First-principles data

With r2SCAN+rVV10, we obtain for LiYI₄ in P2/m a convex hull distance ΔE_hull of 10 meV/atom, an E_coh of 3.49 eV atom⁻¹, a density of 4.53 g/cm3 and an energy of formation including the spin-orbit interaction of -1.510 eV atom⁻¹. Calculations on tantalum monophosphide in P6̄m2 with r²SCAN yield a L* (CIELAB colour) of 75, a CIE a* of 0.00, a CIELAB b* of 4 and a C* of 4. With r²SCAN, we obtain for BiGaO₃ in P2₁/c an elastic stiffness constant C44 of 37.9 GPa, an elastic stiffness constant C55 of 12.5 GPa, an elastic stiffness constant C66 of 43.4 GPa, an elastic stiffness constant C15 of 10.1 GPa, an elastic stiffness constant C25 of 4.9 GPa and an elastic stiffness constant C35 of 7.7 GPa. With r2SCAN+rVV10, we obtain for α-copper(II) phosphinate an electron effective mass parallel to the layers of 11 m0, an electron density-of-states effective mass of 9.6 m0, an effective density of states in the conduction band at room temperature of 7.5e+20 cm⁻³, an energy offset of the next same-spin conduction band of 0.00 eV, an energy distance to the bottom of the conduction band of opposite spin of 3.43 eV and an effective mass (holes) of 7.0 m0.